- reaction Ir(EtCp)(chd)* → Ir(cyclo[CH2CHCHCHCHCH])(EtCp)* + H* on Ir(111) precovered with 5.6 CO per nm², 1.61 nm² cell, chd: 1,3-cyclohexadiene: rev-vdW-DF2 (remark: this method missed its lab check on clean surfaces' barriers) E_a from the adsorbed reactant 0.58 eV, change in transition-state energy from the clean surface, with both energies relative to the gas 0.14 eV
- amorphous In-Ga-Zn oxide (In:Ga:Zn = 1:2:1), O atom (neighbours Ga at 1.83 Å (which has 4 O), Ga at 1.87 Å (4 O), Zn at 1.93 Å (4 O)), defect-free, quenched sample 7, 1 eV broadening, energy scale calibrated to ZnO's measured peak: r2SCAN with a full core hole (remark: such values missed their lab check; a learned potential made the glass) oxygen K-edge photoabsorption onset (defined by σ reaching 0.25 Mb) 533.09 eV, intensity-weighted mean energy of the O K-edge absorption (528–548 eV) 538.65 eV, O K-edge NEXAFS peak position (1st of 2) 535.5 eV, energy of the 2nd of 2 peaks in the O K-edge XANES 543.8 eV
- ZnO (zinc oxide), Ir_Zn, charge +1, spin 1, about Cs symmetry, nucleus: Zn with 4 O at 1.96 to 1.97 Å, 3.43 Å from the atom with the most spin, mean of 2 alike: r2SCAN on HSE06 geometries quadrupole coupling constant of ⁶⁷Zn 3.87 MHz, integrated spin magnetization in the atom's Voronoi volume 0.010 electrons
- bare Ru(0001), band of the antisymmetric deformation of CH3 bonded to C (8 modes per cell) at the reacting site after the step SiH3(NiPr2) → SiH3* + NiPr2*, 1.0 nm² cell: r2SCAN+rVV10 (remark: such values missed their lab check in r2SCAN+rVV10; the product may have lower forms) intensity-weighted centroid of the harmonic frequencies 1460 cm^-1, harmonic freq. (deuterated, H → D) 1058 cm^-1
- Ga vacancy near the pseudomorphic Al0.5Ga0.5N/GaN(0001) interface, 1.6 Å into Al0.5Ga0.5N off interface 1, where GaN presents its Ga face (0001) to Al0.5Ga0.5N, 4×N coordination: HSE06 hybrid DFT (remark: one site in one model; this method missed its lab check) trap energy E_T − E_v in GaN band-edge reference, vertical transition -1 → -2 2.37 eV, lattice relaxation energy following the vertical -1 → -2 transition 0.63 eV, trap energy E_T − E_v in GaN band-edge reference, vertical transition -2 → -1 1.20 eV, lattice relaxation energy following the vertical -2 → -1 transition 0.54 eV, mass-weighted displacement ΔQ between charge states -1 and -2 1.5 amu^½ Å
- amorphous In-Zn mixed oxide with a molar In-to-Zn ratio of 2:1, O atom (bonded to 3 In and 1 Zn; 2.80 Å from the defect) at an O vacancy (charge 0; the missing O was bonded to 3 In; nearest metals In at 1.7 Å, In at 2.1 Å, In at 3.4 Å, In at 3.6 Å and In at 3.8 Å): LAK on r2SCAN geometries (remark: such values missed their lab check; a learned potential made the glass; it may ionize in a larger cell; the sign means little, as η is near 1) electric quadrupole coupling constant C_Q of the O-17 nucleus -2.08 MHz
- an N vacancy with added F near the interface of Al2O3 on GaN(0001), 1.5 Å into the GaN from interface 1, the Ga face, (0001), of GaN against Al2O3: r2SCAN meta-GGA (remark: one site in one model; the defect moves or rebonds away from this site; includes a wider rearrangement of the stack; its depth differs with its charge; not checked against measurements) energy gained by moving F from an interstitial site 5.1 Å into GaN to the bound site, E_F at the conduction-band edge of GaN 2.32 eV
- interstitial hydrogen in amorphous indium hafnium oxide (In:Hf = 5:1), Δμ = 0 relative to ½H2, E_F = CBM, sample 6 with 155 atoms: r2SCAN meta-GGA (remark: a learned potential made the glass; not checked against measurements; the trap may ionise in a larger cell; includes a lasting rearrangement of the glass) energy of formation at the most favourable site as a hydroxyl group with two neighbouring trapped electrons (charge -1) 0.47 eV